substitutional Ti on the Si sublattice at the Σ3 (112)[1-10] symmetric tilt boundary in fluorite CoSi2, boundary loaded with 0.96 solute atoms per nm² | DFT (r2SCAN) (remark: not checked against measurements) | ΔE_seg, most stable site, referenced to the like site in bulk CoSi2 (negative for binding) -0.70 eV